MN15-L run on Hf₂Ge (hafnium germanide) in I4/mcm, tetragonal, -1% biaxial strain parallel to (001) finished: density of states within about 0.2 eV of the Fermi energy = 0.366 states/eV per atom
r²SCAN run on ε1-Cu₃Ge, uniaxially strained by -0.5% along [001] finished: maximum first-shell Cu–neighbour separation r_max = 2.656 Å, average transverse strain = 0.193 %